Simulation summary

When the point defect F$_\text{Se}$ in magnesium zinc selenide (MgZn$_7$Se$_8$) [No. 216] (an ordered alloy, on the 16e site with 3 Zn + 1 Mg neighbours at a mean 2.47 Å) is calculated with r2SCAN with HSE06 band edges (remark: this method missed its lab check), the maximum stable charge state, q$_{max}$ is 1 e and the lowest stable defect charge state is -1 e.
When one additional Cl atom incorporated in an amorphous Ta$_{50}$C$_{25}$N$_{25}$ matrix (mean over cells, without zero-point energy) is calculated with RPBE on rescaled r2SCAN geometries (remark: not checked against measurements; a site's energy may be too low, if the glass itself settled; a most stable site has a host atom moved to another place, and a lower one may have been missed; the glass itself settled at a site, which makes this unsure; for H in metallic glasses such barriers are mostly above the measured ones; a learned potential made the glass), the diffusivity activation energy (E$_a$) is 4.28 eV.
When a surface Y atom (bonded to 5 O, and to 2 O of the adsorbate; 1.4 Å below the adsorbate-free surface's top heavy atom) beside reacted hexafluoroacetylacetone (enol) (split into C5HF6O2 (on Y) and H (on O)) on bixbyite-phase Y$_2$O$_3$ (111) surface after fluorination (3.1 × 10¹⁴ bridging F atoms/cm²) (coverage 0.52 per nm²) is calculated with r2SCAN ΔSCF on r2SCAN+rVV10 geometries (remark: its lab check passed, but had no case like this; its calibration, in a metal, may not carry over; other products may be lower; less sure for a transition metal in a compound), the binding energy E$_b$ of the yttrium 3d5/2 level with respect to the vacuum level of the surface without adsorbates (calibrated to one measured line) is 161.46 eV.
We ran HSE06-D3(BJ)//r2SCAN+rVV10 with a CCSD(T) cluster correction on the etch step (*Si)(*SiH)2Si• + CH3Cl(g) → (*Si)(*SiH)2SiCl + CH3(g) (the dangling bond taking Cl from CH3Cl) on Si(110) with a monolayer of H (one on each outermost Si atom) (1.25 nm² cell) (remark: not checked against measurements) and found that its adsorption energy ΔE$_{ads}$ of the unreacted species (more negative = more strongly bound) is -0.21 eV, its ΔE (separated reactants → separated products) is -0.55 eV, its ΔE (separated reactants → adsorbed products) is -0.66 eV and its E$_{des}$ of the gaseous product is 0.11 eV.